First-principles data

| crystal | space group | case | theory | remark | result |
|---|---|---|---|---|---|
| CH3CH2CH3* → CH3CHCH3* + H* on the Ni/Si-terminated NiSi(010) surface (lattice parameters b < a < c) | - | - | r2SCAN+rVV10//rev-vdW-DF2 | not checked against measurements | ΔE_rxn (species adsorbed separately) -0.78 eV |
| gas-phase dissociative ionization e⁻ + VH(NHMe)3 → V(NHMe)3 + H⁺ + 2 e⁻ | - | - | PBE0-D3(BJ)//ωB97X-D3(BJ) | not checked against measurements | minimum energy thermochemically required for the reaction at 0 K 15.96 eV |
| bixbyite In2O3 | Ia-3 | Zn on In's site, on the In site with 6 O neighbours at a mean 2.19 Å, net spin 2 μB at charge +1 and 1 μB at charge 0 | HISS + one-dimensional multiphonon theory with HSE06 coupling | the same atoms are lower as another defect; the carrier changes its orbital on the way; from an extrapolated curve; other routes probably dominate; such values missed their lab check badly, and real capture can be far faster | direct multiphonon electron capture cross-section at room temperature, charge state +1 4e-18 cm² |
| dissociation of adsorbed AlH2(N(CH3)3) into adsorbed AlH2 and adsorbed N(CH3)3 on Al/Ru-terminated RuAl(110) | - | - | RPBE//rev-vdW-DF2 | this method puts whole depositions too far uphill | ΔE_rxn (species adsorbed separately) 0.69 eV |
| hydroxylated α-Al2O3(1-102), with 4.1 terminal OH and 4.1 bridging OH per nm² | - | S atom (bonded to H and C, and to Al of the surface; accepting an H bond from O, donating an H bond to O) of intact adsorbed EtSH, coverage 0.82 per nm² | HSE06 ΔSCF on r2SCAN+rVV10 geometries | its lab check passed, but had no case like this; at best metastable, as a reacted form is lower | S 2p3/2 binding energy (referenced to the vacuum level of the adsorbate-free surface, calibrated to one measured line) 167.86 eV |
| zincite (OZn) | - | arsenic substitutional on oxygen (AsO), total spin moment of 1 μB in the +4 charge state and 0 μB in the +3 charge state | DFT-HSE06 | it has rearranged away from the named sites; one charge is never the lowest (negative U); the same atoms are lower as another defect; an unsure charge correction | (4+/3+) charge transition level above the VBM 0.45 eV; (4+/3+) charge transition level below the CBM 2.09 eV |
| HfO2 in the orthorhombic Pbcn structure with 6.25% Gd on the cation sublattice and 1.56% charge-compensating vacancies on the O sublattice | - | lattice-matched to the polar phase's (001) plane under -2% biaxial strain, own minimum-energy orientation, cation disorder from a single Hf30Gd2O63 SQS | HSE06 on r2SCAN+rVV10 geometries | not checked against measurements; 4f levels left out | calculated band gap Eg (counting any defect levels) 4.94 eV |
| amorphous Ga2O3 | - | Ga atom (with a share of the trapped electrons; neighbours O at 1.90, 1.92 and 1.93 Å; nearest metal Ga at 2.42 Å; 1.56 Å from the defect) at an O vacancy with one H 2.1 Å away (charge -1; as H on metal; the missing O was bonded to 3 Ga; the metals nearest to the vacant site are Ga at 1.4 Å, Ga at 1.6 Å, Ga at 2.2 Å, Ga at 3.2 Å and Ga at 3.6 Å) | HSE06 on r2SCAN geometries | such values missed their lab check; a learned potential made the glass; metals trap two of the electrons | ⁷¹Ga quadrupole coupling C_Q (eQV_zz/h) 34.2 MHz; ηQ 0.72 |
| W(110), with half a layer of O in threefold hollows (2×1), after adsorbing 21.2 F per nm² | - | 1.13 nm² cell | r2SCAN+rVV10 | a rebuilt layer, which a real surface needn't reach | mean QTAIM (Bader) atomic charge in the starting surface, surface W subsequently bonded to 1 added F 0.46 e; Q_Bader (mean, after modification) of surface W bonded to 1 added F 0.76 e; mean interatomic distance prior to modification along the retained back-bonds to O and W neighbours, for surface W later bound to 1 newly introduced F 2.607 Å; average intact back-bond distance to O and W on the modified surface, for surface W coordinated by 1 added F 2.598 Å |
| hydroxylated anatase TiO2 (001) facet with 4.7 singly coordinated OH groups per nm² | - | F atom (bonded to Ti of the surface) of intact adsorbed ClF3, at a coverage of 0.78/nm² | r2SCAN ΔSCF on r2SCAN+rVV10 geometries | not checked against measurements; the real surface's full reconstruction is left out; partly dissociated, with a bond stretched by over 18% | F 1s CLS relative to gas-phase ClF3 (F bonded to Cl, averaged over 3 atoms) -3.37 eV; F 1s initial-state CLS relative to the F bonded to Cl in the free ClF3 molecule, mean of 3 such atoms -1.16 eV; screening contribution to the F 1s CLS with respect to F bonded to Cl in ClF3(g), averaged over 3 such reference atoms -2.21 eV |
| conversion of AlCl* + H* to Al* + HCl* over Ni2Al3(10-11) with Al termination | - | - | harmonic transition-state theory on RPBE//rev-vdW-DF2 | probably too high; only an estimate, as no saddle converged | 200 °C forward rate constant per site at unit coverages, log10(k/s⁻¹) -10.1; 300 °C forward rate constant per site at unit coverages, log10(k/s⁻¹) -5.8; 400 °C forward rate constant per site at unit coverages, log10(k/s⁻¹) -2.8; common logarithm of the rate constant of the back reaction in s⁻¹ per site, at 300 °C and unit coverages 11.1 |
| H-terminated AlN(000-1) | - | reaction GaCH3(g) + H* → GaH(CH3)* (insertion in a surface bond) at a surface N atom, fractional H surface coverage 0.75, slab supercell with 1.00 nm² surface area per side | ωB97M-V//r2SCAN+rVV10 | not checked against measurements | E_ads before reaction (negative = bound) -1.17 eV; energy change on going from the separated reactants to the product -1.42 eV |
| Si dangling bond (backed by one Ge, one O and one Si) with Sb in place of the Si near the interface of HfO2/SiO2 on Si0.5Ge0.5(001) strained to Si | - | interface 1 (upper (001) face of Si0.5Ge0.5 under SiO2), 0.6 Å into Si0.5Ge0.5 | HISS | one site in one model; one charge is only metastable; the same calculation in HSE06 missed its lab check | Et − Ev (0/-1), Si0.5Ge0.5 1.50 eV; Et − Ev (0/-2), Si0.5Ge0.5 1.37 eV; Et − Ev (-1/-2), Si0.5Ge0.5 1.25 eV |
| SiH3CH3* dissociation to SiH2CH3* + H* on the (112) face of Si-terminated tetragonal MoSi2 carrying 4.0 PF3 per nm² | - | surface cell area 1.24 nm² | r2SCAN+rVV10//rev-vdW-DF2 | the same calculation in rev-vdW-DF2 missed its lab check on clean surfaces' barriers; the layer has a lower arrangement that the search missed; the surface itself rearranges; counts from the reactant's rearranged layer; the top may be too high, as its layer is in a higher form than the reactant's; the search may have missed a lower arrangement of the layer; only an estimate, as no saddle converged | apparent activation barrier, referenced to the gas-phase reactant 0.31 eV |
| Langmuir–Hinshelwood step HI* + F* → HF* + I* on the (110) surface of Mo precovered with 10.7 F per nm² | - | surface cell area 1.12 nm² | optB88-vdW//rev-vdW-DF2 | the same calculation in rev-vdW-DF2 missed its lab check on clean surfaces' barriers; the layer has a lower arrangement that the search missed | ΔEa,app (covered − clean), with gas-phase reference states 0.71 eV |
| polar Pca2₁ Hf0.5Zr0.5O2 with cation-site fractions of 6.25% Al and 3.12% W | - | fully relaxed, one Zr15Hf14Al2WO64 SQS, uniform switching through the tetragonal P4_2/nmc structure | DFT-r2SCAN | not checked against measurements; the tetragonal structure is distorted | energy barrier to polarisation reversal, ΔEb 30.6 meV per formula unit; energy of the switched state referenced to the as-built state, dopants staying on the same sites 13.1 meV per formula unit; spontaneous polarisation along c, taken as half the switched charge 42.5 μC/cm2 |